DFT results

Calculations on Re replacing Ga (ReGa) (3-fold site) in iron trigallide (FeGa3) [P4_2/mnm, No. 136] (1 out of 24) with PBEsol yield a substitution energy of 2.8 eV.

Calculations on Bi replacing Cu (BiCu) in CuCr2Se4 [I4_1/amd, No. 141] (1 out of 4) with r2SCAN (remark: doubtful: it includes the strain energy of another functional's geometry) yield a substitution energy of 0.9 eV.

With HSE06+D3(BJ), we obtain for Pt replacing Ta (PtTa) (site 1 of 3) in tantalum(IV) selenide (TaSe2) [P-6m2, No. 187] (1 out of 16) (remark: doubtful: the cells may differ in a second way, such as a distortion that only some of them made, so their differences needn't come from the stated change) a substitution energy of 1.6 eV.

Calculations on P replacing N (PN) (site 2 of 7) in HfZr5TiN7 [Cm, No. 8] (1 out of 21) with MACE-MPA-0 (machine-learned potential) yield a substitution energy of 1.6 eV.

Calculations on Cd replacing Al (CdAl) (next to 6 Al, 4 Ni and 4 Ru) in RuRhNiAl3 [P4mm, No. 99] (1 out of 12) with vdW-DF3-opt2 (remark: doubtful: it includes the strain energy of another functional's geometry) yield a substitution energy of 2.3 eV.

Calculations on Gd replacing Nb (GdNb) in cubic BaNbO3 (1 out of 7) with PBEsol (remark: doubtful) yield a substitution energy of -1.4 eV.

Calculations on As replacing Sn (AsSn) in SnGe2 [I4_1/amd, No. 141] (1 out of 10) with LDA yield a substitution energy of 0.3 eV.

With PBEsol, we obtain for Te replacing As (TeAs) (site 1 of 2) in La5As4Sb [Immm, No. 71] (1 out of 12) (remark: doubtful: it relaxed to a cell whose proportions differ from the given one's by over 8%) a substitution energy of -0.7 eV.